First-principles data

r2SCAN meta-GGA predicts that Ga2Sc3N5 (C2/m) (+1% biaxial strain in the (010) plane) has a longest Sc bond length in the first coordination shell of 2.289 Å and a lattice strain perpendicular to the (010) planes of -0.767 %. r2SCAN meta-GGA predicts that monoclinic Sc₄AsS₄ (C2/m, no. 12) ([100] axis strained uniaxially by +4.5%) has a longest Sc bond length in the first coordination shell of 2.704 Å and an average lateral strain of -0.918 %.